First-principles data

crystal; system; theory; work function [eV]
iron(II) sulfide; two-dimensional (2D) nanosheet; PBE; 4.8